Q: What does r2SCAN+rVV10 give for ZrO$_2$ + 9.38 at.% Al + 9.38 at.% V (cation basis), orthorhombic Pbca, antipolar (stress-free, Zr$_{26}$Al$_3$V$_3$O$_{64}$ SQS supercell, one configuration)?
A: The mean Bader charge on Al atoms is 2.59 e, the mean Bader charge on Zr atoms is 2.69 e, the mean Bader charge on V atoms is 2.32 e and the mean Bader charge on O atoms is -1.32 e.

Task: estimate the scalar-relativistic r2SCAN result for the aluminum–palladium neutral-atom pair in isolation (lowest-lying state found, classical elastic scattering, repulsive part of the interaction, vs. relative kinetic energy) (remark: not checked against measurements).
Answer: cross section for momentum transfer at an energy of 100 eV 3.59 Å², cross section for momentum transfer at an energy of 300 eV 2.21 Å², cross section for momentum transfer at an energy of 1000 eV 1.10 Å² and cross section for momentum transfer at an energy of 3000 eV 0.528 Å²

Task: estimate the r²SCAN result for an interstitial H atom in diamond cubic Si in Fd-3m, no. 227 (charge +1, D3d symmetry, local vibrational mode: the only one, an asymmetric Si-H-Si stretch) (remark: rough, as the stretch pulls hard on its neighbours).
Answer: harmonic frequency ω 2118 cm⁻¹, harmonic mode frequency ω (64-site supercell, Brillouin zone sampled at one point) 2154 cm⁻¹ and ω$_{harm}$ (defect H → D) 1507 cm⁻¹

Q: What does r2SCAN ΔSCF on HSE06 geometries give for an O atom (bonded to 3 Al at 1.74 to 1.85 Å; 2.4 Å from the defect's centre; 3.0 Å into the amorphous Al2O3 from the interface) at an O vacancy (charge 0; 1.9 Å into the amorphous Al2O3 from the interface) in a stack of amorphous HfO$_2$ film on amorphous Al$_2$O$_3$ (remark: atoms' shifts narrowly missed their lab check; one small model of the interface; the band offset between the layers probably has the wrong sign)?
A: The O 1s binding energy shift relative to the average inside the defect-free amorphous HfO$_2$ is 0.78 eV.

Q: What does r2SCAN+rVV10 give for the reaction BH3(g) → BH2* + H* (dissociative adsorption) at the two atoms of one dimer (bare Ge and bare Ge) on otherwise Cl-covered Ge(001)-2×1 (2.56 nm² cell)?
A: The ZPE(TS) − ZPE(adsorbed state) is -0.04 eV, the ΔE$_{ZPE}$ of the TS with respect to the separated reactants is 0.04 eV and the ΔE$_{ZPE}$ of adsorption, prior to reaction is 0.09 eV.

Q: What does PBEsol on rescaled r2SCAN geometries give for H trapped at a vacancy of Si in orthorhombic TiSi in Pnma, no. 62 (remark: not checked against measurements)?
A: The log₁₀(N$_{vac}$/N$_{host}$) for a trapped H fraction of 0.5 at T = 100 °C is -14.2, the log₁₀(N$_{vac}$/N$_{host}$) for a trapped H fraction of 0.5 at T = 400 °C is -8.0 and the log₁₀(N$_{vac}$/N$_{host}$) for a trapped H fraction of 0.5 at T = 800 °C is -5.2.

Q: What does r2SCAN ΔSCF on r2SCAN+rVV10 geometries give for a surface Al atom (bonded to 3 O, and to N of the adsorbate; 0.3 Å above the adsorbate-free surface's top heavy atom) beside reacted SiH3(NEt2) (split into C4H12NSi (on Al and O) and H (on Al)) on clean (0001) face of Al$_2$O$_3$ in the alpha phase (adsorbed at a surface density of 0.73 × 10¹⁴ per cm²) (remark: its lab check passed, but had no case like this; its calibration, in a metal, may not carry over; other products may be lower)?
A: The Al 2p3/2 binding energy (referenced to the vacuum level of the adsorbate-free surface, calibrated to one measured line) is 78.14 eV.

Q: What does ωB97X-D3(BJ) give for gaseous W(C2H4)(CO)4⁻ (doublet, anion of: tetracarbonyl(ethylene)tungsten)?
A: The zero-point energy is 2.327 eV.